Calculations on the reaction O-Hf(C5H5)(NMe2)2* + H2S → O-Hf(C5H5)(NMe2)(SH)* + HNMe2 (co-reactant's ligand exchange; following O-H* + HfCp(NMe2)3 → O-Hf(C5H5)(NMe2)2* + HNMe2; the grafted Hf is bonded to one O of the surface) on α-cristobalite SiO2(101) with 4.9 single silanols per nm² (1.63 nm² cell) with RPBE//r2SCAN+rVV10 (remark: r2SCAN+rVV10 missed its lab check on barriers; a lower path may exist) yield a transition-state energy relative to the adsorbed state of 0.74 eV, a transition-state energy relative to the separated reactants of 0.75 eV and an activation energy of the reverse reaction starting from the adsorbed products of 0.43 eV.
Calculations on the reaction O-H* + Hf(MeCp)2Me(OMe) → O-Hf(MeCp)2(OMe)* + CH4 (Hf(MeCp)2Me(OMe) = methoxo(methyl)bis(methylcyclopentadienyl)hafnium) on OH/NH-covered β-Si<sub>3</sub>N<sub>4</sub>(0001), with 6.0 OH nm⁻² and 6.0 NH nm⁻² (lateral cell area: 1.50 nm²) with HSE06-D3(BJ)//r2SCAN+rVV10 (remark: r2SCAN+rVV10 missed its lab check on barriers; a lower path may exist; the slab has a lower form) yield a ΔE‡ (from the adsorbed state) of 0.92 eV and a transition-state energy relative to the separated reactants of -0.26 eV.
With r2SCAN+rVV10, we obtain for the etch step (*Si)GeH3 + *Si-H → *Si + *Si + GeH4(g) (GeH4 leaving, with a neighbour's H; once the site has reacted with 2 H2) on H-terminated Si<sub>0.5</sub>Ge<sub>0.5</sub>(100)-(2×1) with one H per dimer atom (at the Ge atom initially coordinated to three H at 1.53, 1.53 and 1.54 Å and one Si at 2.39 Å, breaking the 2.39 Å bond, 1.22 nm² supercell) (remark: this method missed its lab check on barriers; one random arrangement of the alloy) an activation energy E<sub>a</sub> of 2.12 eV.
Calculations on the reaction C2H5* → H* + C2H4(g) (β-hydride elimination; the group's β H atom goes to a surface Ga atom that is two bonds from its site) at the two atoms of one dimer (Ga-C2H5 and bare As) on otherwise clean GaAs(001)-c(4×4)α (central dimer of the block, 1.28 nm² surface cell) with RPBE//r2SCAN+rVV10 (remark: not checked against measurements; a lower path may exist) yield an energy barrier of 1.65 eV, an activation energy of the reverse reaction starting from the adsorbed products of 0.38 eV and an E<sub>a</sub>,overall incl. desorption (largest energy increase from any state to a later one) of 1.65 eV.
Calculations on the reaction SnH4(g) + H* → SnH3* + H2(g) (exchange with a surface group; the molecule's Sn atom gives one of its own H atoms to the leaving group, and takes the surface's) at a surface Si atom on Si(110)-H surface (1.25 nm² slab cell) with rev-vdW-DF2//r2SCAN+rVV10 (remark: not checked against measurements) yield a transition-state energy relative to the adsorbed state of 1.84 eV, a transition-state energy relative to the separated reactants of 1.66 eV, an activation energy of the reverse reaction starting from the adsorbed products of 2.14 eV and an E<sub>a</sub>,overall incl. desorption (largest energy increase from any state to a later one) of 1.84 eV.
Calculations on the etch step (*Ge)2(*GeCl)GeCl + HCl(g) → (*Ge)2GeCl2 + *GeHCl (HCl breaking the Ge-Ge dimer bond) on Cl-terminated Ge(100)-(2×1), one Cl per dimer atom (lateral cell area of 1.28 nm²) with HSE06-D3(BJ)//r2SCAN+rVV10 (remark: r2SCAN+rVV10 missed its lab check on barriers) yield a ΔE‡ relative to the adsorbed state of 1.61 eV, a transition-state energy relative to the separated reactants of 1.44 eV, a transition-state energy relative to the final state, E<sub>TS</sub> − E<sub>FS</sub> of 1.32 eV and an effective barrier, defined as the largest rise from any state to a later state of 1.61 eV.
With r2SCAN+rVV10, we obtain for the reaction FC6H4NH2 → C6H5FN* + H* (by N-H scission) on W(110) (clean surface) (lateral cell area: 1.13 nm²) (remark: this method missed its lab check on barriers) a ΔE‡ (from the adsorbed state) of 0.91 eV and a transition-state energy relative to the separated reactants of -2.63 eV.
With r2SCAN+rVV10, we obtain for the reaction O-H* + Hf(NEtMe)4 → O-Hf(NEtMe)3* + HNEtMe (first ligand exchange) on hydroxylated monoclinic ZrO2(001), with 7.5 bridging OH per nm² (1.07 nm² cell) (remark: this method missed its lab check on barriers; crowded by its periodic images) a transition-state energy above the adsorbed reactants of 0.07 eV, a transition-state energy relative to the separated reactants of -2.30 eV and an E<sub>a</sub>,rev (from adsorbed products) of 0.27 eV.
With r2SCAN+rVV10, we obtain for the reaction [C6H6N]* + Mo(PhEt)2 → [C6H6N]Mo(PhEt)* + PhEt (Mo(PhEt)2 = bis(ethylbenzene)molybdenum) at a full inhibitor layer of aniline (bound by aniline + OH* → C6H6N* + H2O; 4.5 per nm²) on amorphous Al<sub>2</sub>O<sub>3</sub> with 7.2 OH per 100 Å² of surface (lateral cell area: 1.11 nm²) (remark: not checked against measurements; crowded by its periodic images; from a constrained structure, not a true saddle; one patch of a glass that a learned potential made; the slab has a lower form) a ΔE‡ (from the adsorbed state) of 4.34 eV.
Calculations on the etch step HCl(g) → Cl (on 1 Sn) + H (on 1 O) (HCl splitting its H-Cl bond, starting over Sn and O) on bare (110)-oriented rutile SnO<sub>2</sub> surface (periodic slab with a lateral area of 1.29 nm²) with r2SCAN+rVV10 (remark: not checked against measurements; no saddle was found; sensitive to the slab's thickness) yield an activation barrier with respect to the path's initial configuration of 0.00 eV.
With rev-vdW-DF2//r2SCAN+rVV10, we obtain for the etch step *In + *OH + HF(g) → *In-F + H2O(g) (HF turning OH into H2O, with its F going to In) on amorphous InGaZnO<sub>4</sub> slab with an areal density of 6.9 OH per nm² (lateral cell area of 1.16 nm²) (remark: not checked against measurements; a higher saddle may lie on the way; one patch of a glass that a learned potential made; the saddle covers only a later part of the step; the surface is metastable, as it has a lower form) a reaction barrier with respect to the path's starting point of 0.05 eV, a transition-state energy relative to the separated reactants of -1.01 eV and an E<sub>a</sub>,overall (largest rise from any state to a later one, incl. desorption) of 0.61 eV.
Calculations on the reaction O-H* + SiMe3(NMe2) → O-SiMe3* + HNMe2 (first ligand exchange) on hydroxylated MgO(111), with 13.1 bridging OH per nm² (0.91 nm² cell) with r2SCAN+rVV10 (remark: this method missed its lab check on barriers; a lower path may exist; other bonds change too; the saddle covers only part of the step) yield a transition-state energy relative to the adsorbed state of 1.98 eV, a transition-state energy relative to the separated reactants of 1.37 eV, an activation energy of the reverse reaction starting from the adsorbed products of 2.74 eV and an E<sub>a</sub>,overall incl. desorption (largest energy increase from any state to a later one) of 1.98 eV.
Calculations on the reaction nPrCOOH → C4H7O2* + H* (by C-H scission; nPrCOOH = butanoic acid) on bare Cu(111) (0.88 nm² cell) with optB88-vdW//r2SCAN+rVV10 (remark: r2SCAN+rVV10 missed its lab check on barriers) yield a ΔE‡ (from the adsorbed state) of 1.48 eV and a transition-state energy relative to the separated reactants of 0.79 eV.
With r2SCAN+rVV10, we obtain for the reaction SiH3* + H* → SiH2* + H2(g) (elimination from an adsorbed fragment; the group's H leaves with the other site's H) at an atom of a step's edge and the lower terrace's nearest (Si-SiH3 and C-H) on stepped (000-1) surface of 4H-SiC (bilayer step height), all other surface sites capped by H (2.62 nm² slab cell) (remark: not checked against measurements) an energy barrier of 3.10 eV and an activation energy of the reverse reaction starting from the adsorbed products of 2.28 eV.
Calculations on the reaction [C5H7O2]* + Hf(OtBu)4 → OtBu* + [C5H7O2]Hf(OtBu)3* (Hf(OtBu)4 = tetrakis(tert-butoxo)hafnium) at a full inhibitor layer of acetylacetone (enol) (bound by Hacac + OH* → C5H7O2* + H2O; 3.3 per nm²), less one molecule per cell, on amorphous HfO<sub>2</sub> with 6.7 OH per 100 Å² of surface (lateral cell area: 1.19 nm²) with r2SCAN+rVV10 (remark: not checked against measurements; an unconfirmed saddle; crowded by its periodic images; one patch of a glass that a learned potential made) yield a ΔE‡ (from the adsorbed state) of 1.86 eV.
With optB88-vdW//r2SCAN+rVV10, we obtain for the reaction C2H3O2* + H2 → AcOH + H* at a full inhibitor layer of acetic acid (bound by AcOH → C2H3O2* + ½ H2; 7.6 per nm²) on Ru(0001) (clean surface) (lateral cell area: 1.57 nm²) (remark: r2SCAN+rVV10 missed its lab check on layers' densities and losses; includes a rearrangement of the surface) a ΔE‡ (from the adsorbed state) of 1.50 eV.
Calculations on the etch step *Mo + *I → MoI(g) (the Mo is an adatom, and takes I from the terrace) on Mo(110) with 0.9 I per nm² on its terrace (1.12 nm² cell) with rev-vdW-DF2//r2SCAN+rVV10 (remark: not checked against measurements) yield a reaction barrier of 0.27 eV and an E<sub>a</sub>,rev (from the adsorbed products) of 0.13 eV.
With r2SCAN+rVV10, we obtain for the reaction MoOF4 → MoF4* + O* on TiN(100) (clean surface) (lateral cell area: 1.16 nm²) (remark: this method missed its lab check on barriers) a ΔE‡ (from the adsorbed state) of 2.14 eV and a transition-state energy relative to the separated reactants of -3.12 eV.
With ωB97M-V//r2SCAN+rVV10, we obtain for the reaction Ru(CO)3(tmm·H)* + H2 → Ru(CO)2(tmm·H)(H2)* + CO on OH-terminated a-Ta<sub>2</sub>O<sub>5</sub> (4.7 groups/nm²) following O–H* + Ru(tmm)(CO)<sub>3</sub>(g) → O–Ru(CO)<sub>3</sub>(tmm·H)* (lateral cell area: 1.27 nm²) (remark: not checked against measurements; a lower path may exist; one patch of a glass that a learned potential made; the slab has a lower form) a ΔE‡ (from the adsorbed state) of 1.36 eV and a transition-state energy relative to the separated reactants of 0.98 eV.
Calculations on the etch step *GeF + *O + HF(g) + H2O(g) → *GeF-F + *O-H + H2O(g) (HF splitting its H-F bond over GeF and O, with H2O as the proton's relay) on fluorinated (110) surface of rutile GeO<sub>2</sub> carrying 5.6 F/nm² in terminal positions and 5.6 F/nm² in bridging positions (lateral cell area of 1.07 nm²) with rev-vdW-DF2//r2SCAN+rVV10 (remark: not checked against measurements; a higher saddle may lie on the way; other bonds change too; sensitive to the slab's thickness) yield a ΔE‡ relative to the adsorbed state of 1.46 eV, a transition-state energy relative to the separated reactants of 0.67 eV, a backward barrier from an intermediate of 0.07 eV and an E<sub>a</sub>,overall (largest rise from any state to a later one, incl. desorption) of 1.60 eV.